According to r2SCAN+D3(BJ), Ga2S5 in C2/m has a volumetric mass density of 3.341 g/cc, an average nearest-neighbor distance ⟨d_NN⟩ of 2.269 angstrom, a lattice parameter a of 11.95 angstrom, a cell length b of 3.554 angstrom, a lattice constant c of 8.635 angstrom and an interaxial angle β in the conventional cell of 125.6 °.

At the WC level, Ta2Li2SeS3 in P3m1 shows a theoretical smallest valence-to-conduction band gap at the same k-point of 1.407 eV.